First-principles data

[r2SCAN+rVV10] Fr2LuAgBr6 (space group Fm-3m): heat of formation = -1.78 eV/atom
[r2SCAN] La2IrPdP2O2 (space group P-4m2): heat of formation = -2.11 eV/atom
[r2SCAN+rVV10] Cs4RbBr5 (space group I4/mmm): heat of formation = -2.00 eV/atom
[r2SCAN] V4W4Mo (space group I4/mmm): heat of formation = -0.06 eV/atom
[r2SCAN] ZrCu2Zn (space group Fm-3m): heat of formation = -0.25 eV/atom
[r2SCAN+U] Ac2CoPuO8 (space group P-1): heat of formation = -2.73 eV/atom
[r2SCAN] Ti6InSb2 (space group P-62m): heat of formation = -0.35 eV/atom
[r2SCAN] YCd2SbO6 (space group R3): heat of formation = -2.09 eV/atom
[r2SCAN] HfSe (space group P63/mmc): heat of formation = -1.20 eV/atom
[r2SCAN] Sc5Hf5Si6 (space group Amm2): heat of formation = -0.77 eV/atom
[r2SCAN+U+rVV10] Rb2TlVI6 (space group R-3): heat of formation = -1.03 eV/atom
[r2SCAN+rVV10] RbIO2Cl2 (space group Cmcm): heat of formation = -0.92 eV/atom
[r2SCAN] Rb2AgCdF6 (space group I4/mmm): heat of formation = -2.36 eV/atom
[r2SCAN+rVV10] AgSb2 (space group P21/c): heat of formation = 0.09 eV/atom
[r2SCAN] FeRh6Ga (space group C2/m): heat of formation = -0.22 eV/atom
[r2SCAN] BaLu2S4 (space group Pnma): heat of formation = -2.43 eV/atom
[r2SCAN+rVV10] C10H19N2O5P (space group P-1): heat of formation = -0.46 eV/atom
[r2SCAN] MnCu14Ge (space group Amm2): heat of formation = 0.01 eV/atom
[r2SCAN] Ba8InGa2 (space group C2/m): heat of formation = -0.30 eV/atom
[r2SCAN] LuThPt2 (space group Amm2): heat of formation = -1.36 eV/atom
[r2SCAN] Mn2Pd8S (space group Immm): heat of formation = -0.31 eV/atom
[r2SCAN] MgPt3O6 (space group Cmmm): heat of formation = -1.13 eV/atom
[r2SCAN] LaAg3S3 (space group R-3): heat of formation = -0.96 eV/atom
[r2SCAN+rVV10] LiCmTe2 (space group R-3m): heat of formation = -1.43 eV/atom
[r2SCAN] La2NiCu3Ga4 (space group P-4m2): heat of formation = -0.49 eV/atom
[r2SCAN] Sr5InGa2 (space group I4/mcm): heat of formation = -0.43 eV/atom
[r2SCAN+rVV10] K2RuBr6 (space group C2/m): heat of formation = -1.13 eV/atom
[r2SCAN] Ta3Sn (space group P4/mmm): heat of formation = -0.03 eV/atom
[r2SCAN] Y4Rh7Ge6 (space group Im-3m): heat of formation = -1.00 eV/atom
[r2SCAN] PrNHCl (space group P63mc): heat of formation = -1.61 eV/atom
[r2SCAN] RbAgO (space group I4/mmm): heat of formation = -0.86 eV/atom
[r2SCAN+rVV10] Rb3CuMg2Cl9 (space group C2/m): heat of formation = -1.99 eV/atom